{"compound": "an As dangling bond (backed by one As, one Ga and one In) with added SH near the interface of Al2O3 on As-terminated In0.5Ga0.5As(001)", "system": "0.9 Å into the In0.5Ga0.5As from interface 1, the upper As-terminated (001) face of In0.5Ga0.5As against Al2O3", "method": "hybrid DFT (HSE06)", "remark": "one site in one model; one charge is only metastable; a lower structure may be missing; the passivant doesn't stay bonded at the defect; the defect moves or rebonds away from this site; this method missed its lab check", "-1/-2 CTL relative to the In0.5Ga0.5As VBM [eV]": 0.55}